Y4CuZn2Ga (space group R-3m), (11-20) surface, 7.4 Å film; GGA-PBEsol; surface energy: 1.15 J/m²
V2GaC (space group P63/mmc), (10-10) surface, 5.0 Å film; HSE (remark: doubtful: it includes the strain energy of another functional's geometry); surface energy: 2.88 J/m²
Ti2CAs (space group R-3m), (11-20) surface, 4.8 Å film; GGA-PBEsol; surface energy: 2.22 J/m²
Ta4Mn(101) (space group I4/m, tetragonal), slab thickness = 8.6 Å; HSE (remark: doubtful: it includes the strain energy of another functional's geometry); surface energy: 3.31 J/m²